Calculated properties

At the DFT (LDA) level, perovskite-phase CaTiO₃ ((001) film clamped to the lattice of SrRuO3, space group Pmn21, pseudocubic axes a ≤ b, single domain at 0 K and fixed strain) (remark: the same calculation in r2SCAN+rVV10 missed its lab check; the cell is polar, so this may be a frozen ferroelectric's response; r2SCAN+rVV10 overestimates undoped CaTiO3's permittivity) shows a smallest principal value of the zero-frequency dielectric tensor of 53.8, a middle principal value of the diagonalised static permittivity tensor of 60.6 and a largest principal zero-frequency dielectric constant of 72.6. According to r²SCAN+rVV10 with PBEsol's Born charges and ε∞, rutile TiO₂ ((110) film clamped to the lattice of IrO2, space group Cmm2, the ideal rutile cell's axes a ≤ b, single domain at 0 K and fixed strain) (remark: this method missed its lab check; the cell is polar, so this may be a frozen ferroelectric's response; undoped rutile TiO2 comes out much too soft) has a smallest principal value of the zero-frequency dielectric tensor of 49.5, a middle principal value of the diagonalised static permittivity tensor of 77.3 and a largest principal zero-frequency dielectric constant of 94.8. At the DFT (LDA) level, rutile TiO₂ ((111) film at -2% biaxial strain, space group C2/m, the ideal rutile cell's axes a ≤ b, single domain at 0 K and fixed strain) (remark: the same calculation in r2SCAN+rVV10 missed its lab check; functionals disagree on whether it's polar; undoped rutile TiO2 comes out much too soft) shows a smallest principal value of the zero-frequency dielectric tensor of 97.4, a middle principal value of the diagonalised static permittivity tensor of 157 and a largest principal zero-frequency dielectric constant of 446. At the r²SCAN+rVV10 with PBEsol's Born charges and ε∞ level, rutile TiO₂ ((101) film strained 50% of the way to the lattice of RhO2, space group P21/c, the ideal rutile cell's axes, single domain at 0 K and fixed strain) (remark: this method missed its lab check; functionals disagree over twofold along one direction; undoped rutile TiO2 comes out much too soft) shows a smallest principal value of the zero-frequency dielectric tensor of 196, a middle principal value of the diagonalised static permittivity tensor of 229 and a largest principal zero-frequency dielectric constant of 349. According to DFT-PBEsol, rutile TiO2 with 1 Al for Ti and 1 Ta for Ti in 8 formula units (lowest arrangement found, (110) film at +2% biaxial strain, space group P1, the ideal rutile cell's axes a ≤ b, single domain at 0 K and fixed strain) (remark: the same calculation in r2SCAN+rVV10 missed its lab check; for one orientation of the dopants; the cell is polar, so this may be a frozen ferroelectric's response; undoped rutile TiO2 comes out much too soft) has a smallest principal value of the zero-frequency dielectric tensor of 110, a middle principal value of the diagonalised static permittivity tensor of 165 and a largest principal zero-frequency dielectric constant of 225. At the DFT (LDA) level, TiO₂ in the rutile structure with Ti partially replaced by Y and V (1 and 1, respectively, in 8 formula units) (lowest arrangement found, stress-free, space group Cm, the ideal rutile cell's axes a ≤ b, single domain at 0 K and fixed strain) (remark: the same calculation in r2SCAN+rVV10 missed its lab check; functionals give different forms of the rutile cell; the cell is polar, so this may be a frozen ferroelectric's response; undoped rutile TiO2 comes out much too soft) shows a smallest principal value of the zero-frequency dielectric tensor of 25.1, a middle principal value of the diagonalised static permittivity tensor of 90.9 and a largest principal zero-frequency dielectric constant of 97.8. According to r²SCAN+rVV10 with PBEsol's Born charges and ε∞, an anatase TiO₂/ZrO₂ (001) superlattice (3 and 1 cation planes in turn, stress-free, space group C2, the ideal anatase cell's axes a ≤ b, single domain at 0 K and fixed strain) (remark: this method missed its lab check; the cell is polar, so this may be a frozen ferroelectric's response; its symmetry isn't settled) has a smallest principal value of the zero-frequency dielectric tensor of 21.2, a middle principal value of the diagonalised static permittivity tensor of 55.1 and a largest principal zero-frequency dielectric constant of 63.6. At the r²SCAN+rVV10 with PBEsol's Born charges and ε∞ level, an anatase TiO₂ supercell of 8 formula units with 1 In and 1 Ta substituting for Ti (lowest arrangement found, stress-free, space group P-42m, the ideal anatase cell's axes a ≤ b, single domain at 0 K and fixed strain) (remark: this method missed its lab check; a very soft mode makes the permittivity uncertain along one axis; functionals disagree over twofold along one direction; functionals disagree on whether it's polar; its symmetry isn't settled) shows a smallest principal value of the zero-frequency dielectric tensor of 20.6, a middle principal value of the diagonalised static permittivity tensor of 206 and a largest principal zero-frequency dielectric constant of 206. According to DFT (LDA), Ca-deficient CaTiO₃ perovskite (1 Ca vacancy and 2 H on interstitial sites per 8 f.u.) (lowest arrangement found, stress-free, space group P1, pseudocubic axes a ≤ b ≤ c, single domain at 0 K and fixed strain) (remark: the same calculation in r2SCAN+rVV10 missed its lab check; the cell is polar, so this may be a frozen ferroelectric's response; r2SCAN+rVV10 overestimates undoped CaTiO3's permittivity) has a smallest principal value of the zero-frequency dielectric tensor of 44.8, a middle principal value of the diagonalised static permittivity tensor of 77.8 and a largest principal zero-frequency dielectric constant of 140. At the DFT-PBEsol level, rutile TiO2 with 1 Al for Ti and 1 Ta for Ti in 8 formula units (lowest arrangement found, (110) film clamped to the lattice of MoO2, space group Cm, the ideal rutile cell's axes a ≤ b, single domain at 0 K and fixed strain) (remark: the same calculation in r2SCAN+rVV10 missed its lab check; for one orientation of the dopants; the cell is polar, so this may be a frozen ferroelectric's response; undoped rutile TiO2 comes out much too soft) shows a smallest principal value of the zero-frequency dielectric tensor of 39.3, a middle principal value of the diagonalised static permittivity tensor of 73.6 and a largest principal zero-frequency dielectric constant of 115. At the r²SCAN+rVV10 with PBEsol's Born charges and ε∞ level, perovskite-phase BaTiO₃ with Zr occupying 3 of the Ti sites in 8 formula units (one quasi-random cell, stress-free, space group Cm, pseudocubic axes a ≤ b ≤ c, single domain at 0 K and fixed strain) (remark: this method missed its lab check; the cell is polar, so this may be a frozen ferroelectric's response) shows a smallest principal value of the zero-frequency dielectric tensor of 41.3, a middle principal value of the diagonalised static permittivity tensor of 50.3 and a largest principal zero-frequency dielectric constant of 52.2. At the DFT-PBEsol level, perovskite-phase LaInO₃ (stress-free, space group Pnma, pseudocubic axes a ≤ b ≤ c, single domain at 0 K and fixed strain) shows a smallest principal value of the zero-frequency dielectric tensor of 22.8, a middle principal value of the diagonalised static permittivity tensor of 25.2 and a largest principal zero-frequency dielectric constant of 31.0. At the DFT-PBEsol level, a (001) superlattice of rutile TiO2 and SiO2 (7 and 1 cation planes in turn, stress-free, space group C2/m, the ideal rutile cell's axes a ≤ b, single domain at 0 K and fixed strain) (remark: the same calculation in r2SCAN+rVV10 missed its lab check; undoped rutile TiO2 comes out much too soft) shows a smallest principal value of the zero-frequency dielectric tensor of 88.9, a middle principal value of the diagonalised static permittivity tensor of 126 and a largest principal zero-frequency dielectric constant of 167. At the DFT-PBEsol level, rutile TiO2 with 1 Zr for Ti in 8 formula units ((110) film clamped to the lattice of IrO2, space group Cm, the ideal rutile cell's axes a ≤ b, single domain at 0 K and fixed strain) (remark: the same calculation in r2SCAN+rVV10 missed its lab check; a very soft mode makes the permittivity uncertain normal to the film; for one orientation of the dopants; the cell is polar, so this may be a frozen ferroelectric's response; its symmetry isn't settled; undoped rutile TiO2 comes out much too soft) shows a smallest principal value of the zero-frequency dielectric tensor of 98.1, a middle principal value of the diagonalised static permittivity tensor of 218 and a lower bound on the highest principal static permittivity of 260. At the r²SCAN+rVV10 with PBEsol's Born charges and ε∞ level, RP-structured Sr₂TiO₄ ((001) film clamped to the lattice of SrMoO3, space group Fmm2, the ideal Ruddlesden-Popper cell's axes a ≤ b, single domain at 0 K and fixed strain) (remark: this method missed its lab check; functionals disagree on how polar it is; the cell is polar, so this may be a frozen ferroelectric's response) shows a smallest principal value of the zero-frequency dielectric tensor of 17.0, a middle principal value of the diagonalised static permittivity tensor of 409 and a largest principal zero-frequency dielectric constant of 860. According to DFT (LDA), rutile TiO₂ with 1 Ti replaced by Mg and 1 oxygen vacancy in a supercell of 8 formula units (lowest arrangement found, (101) film clamped to the lattice of IrO2, space group P1, the ideal rutile cell's axes, single domain at 0 K and fixed strain) (remark: the same calculation in r2SCAN+rVV10 missed its lab check; for one orientation of the dopants; the cell is polar, so this may be a frozen ferroelectric's response; undoped rutile TiO2 comes out much too soft) has a smallest principal value of the zero-frequency dielectric tensor of 53.7, a middle principal value of the diagonalised static permittivity tensor of 62.4 and a largest principal zero-frequency dielectric constant of 79.2.